* diamond cubic elemental silicon, substitutional S dopant (S$_{Si}$), neutral, 1e20 defects/cm³: HSE06 (partly with r²SCAN force constants) + T-matrix and Boltzmann transport (remark: the same calculation in r2SCAN missed its lab check; rough, as its electronic state depends on the k-points; the force constants are rough) lattice thermal conductivity at 300 K (free paths limited by boundaries to 20 nm) 12.8 W/(m K), lattice thermal conductivity at 300 K (free paths limited by boundaries to 100 nm) 22.2 W/(m K), lattice thermal conductivity at 300 K (free paths limited by boundaries to 1000 nm) 30.9 W/(m K)
* zinc-blende GeSi, Au interstitial (Au$_{i}$), ordered model, charge +1, no free-carrier scattering, 1e20 defects/cm³: r²SCAN + T-matrix and Boltzmann transport (remark: this method missed its lab check on dopants that give free carriers; may not be converged in the phonon mesh; the real, disordered material conducts heat much less well; rough, as an atom is too loosely held to be harmonic) lattice thermal conductivity at 300 K (with only the defect's force-constant change, as if it had no mass) 52.9 W/(m K)
* sapphire (aluminum(III) oxide), Hf substituting for Al (Hf$_{Al}$), charge -1, no free-carrier scattering, 1e20 defects/cm³, averaged over directions: r²SCAN + T-matrix and Boltzmann transport (remark: this method missed its lab check on dopants that give free carriers; may not be converged in the phonon mesh) lattice thermal conductivity at 300 K (with only the defect's mass change) 28.0 W/(m K)
* 4H-carborundum, Cd substituting for C (Cd$_{C}$), 4H polytype, hexagonal (h) C site, neutral, 2 unpaired electrons, averaged over directions: HSE06 (partly with r²SCAN force constants) + T-matrix and Boltzmann transport (remark: the same calculation in r2SCAN missed its lab check; leaves out scattering by the defect's spin or reorientation; from a small supercell, whose images affect the defect strongly) lattice thermal conductivity at 300 K (1e17 defects/cm³) 467 W/(m K), lattice thermal conductivity at 300 K (1e18 defects/cm³) 439 W/(m K), lattice thermal conductivity at 300 K (1e19 defects/cm³) 313 W/(m K), lattice thermal conductivity at 300 K (1e20 defects/cm³) 124 W/(m K)